DFT results

AlN (aluminium nitride), vacancy–Si complex (V(Al)–Si(Al)), charge -1, spin 1/2, about C1 symmetry, nucleus: Al with 4 N at 1.87 to 1.90 Å, 1.87 Å from the atom with the most spin, the lower in isotropic coupling's size of 2 such / DFT-HSE06 (remark: the isotropic part lacks core polarization) / ²⁷Al principal hyperfine constant A_ii (smallest in magnitude): -26.0 MHz / ²⁷Al principal hyperfine constant A_ii (middle in magnitude): -29.5 MHz / largest-magnitude principal value of the ²⁷Al hyperfine tensor: -30.1 MHz
α-Al2O3 (R-3c), Ge on Al's site next to Mg on Al's site, charge -1, spin 1/2, about C3 symmetry, nucleus: Al with 6 O at 1.84 to 1.99 Å, 3.5 Å from the atom with the most spin, mean of 3 alike / DFT-HSE06 (remark: this charge is never the stable one; the isotropic part lacks core polarization) / ²⁷Al principal hyperfine constant A_ii (smallest in magnitude): 5.65 MHz / ²⁷Al principal hyperfine constant A_ii (middle in magnitude): 6.08 MHz / largest-magnitude principal value of the ²⁷Al hyperfine tensor: 7.62 MHz
ordered Hf0.5Zr0.5O2 (Pc), F–Al complex (F(O)–Al(Hf)), polar orthorhombic phase, Hf and Zr in alternate (001) planes, charge -1, spin 1/2, on the O site with 2 Hf and 1 Zr at a mean 2.11 Å, about C1 symmetry, nucleus: Al with 5 O at 1.89 to 2.00 Å and 1 F at 1.93 Å, part of the defect, 4.05 Å from the atom with the most spin / DFT-HSE06 (remark: the isotropic part lacks core polarization) / ²⁷Al principal hyperfine constant A_ii (smallest in magnitude): 0.59 MHz / ²⁷Al principal hyperfine constant A_ii (middle in magnitude): 0.69 MHz / largest-magnitude principal value of the ²⁷Al hyperfine tensor: 1.33 MHz